First-principles data

ordered Ga0.8Al0.2As (space group I-4) / r²SCAN+D3(BJ) / electron effective mass m*: 0.07 m_e
ordered Si2.5Ge0.5N4 (space group Pm) / GFN1-xTB (tight binding) / electron effective mass m*: 0.89 m_e
SiH (space group P-3m1) / rev-vdW-DF2 / electron effective mass m*: 0.31 m_e
SrFe2HfO6 (space group R3) / DFT-PBE (remark: doubtful) / electron effective mass m*: 8.38 m_e
ZnCdSSe (space group Pm), +2% uniaxial strain along [010], other dimensions held / DFT-PBE / electron effective mass m*: 0.10 m_e
ordered Si0.25Ge0.75O2 (space group C2), uniaxial strain ∥ [010]: +2% / DFT (r2SCAN) / electron effective mass m*: 0.50 m_e
ordered Ba0.5Ca0.5HfO3 (space group I-42m) / DFT-PBE / electron effective mass m*: 0.90 m_e
ScGa2AlN4 (space group P-42m) / DFT-PBE / electron effective mass m*: 0.26 m_e
ordered Hf0.5Zr0.5O2 (space group Pc), (001)-plane biaxial strain: -1.5% / DFT-PBE / electron effective mass m*: 1.67 m_e
ordered AsSbS1.5Te1.5 (space group Cm) / DFT-PBEsol / electron effective mass m*: 0.14 m_e
NaInTe2 (space group I4/mcm), at p = 2 GPa / PBEsol+D3(BJ) / electron effective mass m*: 0.21 m_e
ordered LiTa0.5Nb0.5O3 (space group R3), (0001)-plane biaxial strain: +1.5% / DFT-PBE (remark: doubtful) / electron effective mass m*: 1.42 m_e
ordered W0.25Mo0.75S2, isolated sheet / DFT (r2SCAN) / electron effective mass m*: 0.40 m_e
InAl2As3 (space group P3m1) / DFT-PBE / electron effective mass m*: 0.06 m_e
ZrCl4 (space group P2/c), uniaxial strain ∥ [010]: -1.5% / DFT (r2SCAN) (remark: doubtful) / electron effective mass m*: 3.10 m_e
Mo4S5Se3 (space group Pm), -0.8% biaxial strain in the (001) plane / PBE+D3(BJ) (remark: doubtful) / electron effective mass m*: 0.64 m_e